DFT results

a substitutional chlorine impurity (Cl_O) in amorphous In-Ga-Zn-O of composition In:Ga:Zn = 1:3:2 (O site originally coordinated by two Ga (1.82, 1.88 Å) and one Zn (1.94 Å), Fermi level at the CBM, referenced to ½Cl₂ and ½O₂) was studied in r2SCAN (remark: a learned potential made the glass; not checked against measurements; one site in one model; the ion has left its site, so it's more like an interstitial near a neutral vacancy), where its E_form, charge state -1 equals 2.98 eV.
the SiH₄ adsorption complex on Si₀.₅Ge₀.₅(100)-(2x1) at an hydrogen coverage of one atom per dimer atom (intact molecule, surface coverage 0.82 nm^-2) was studied in RPA+rSE@PBEsol//r²SCAN+rVV10 (remark: not checked against measurements; one random arrangement of the alloy), where its adsorbate binding energy Eb (more negative = stronger binding) equals -0.22 eV.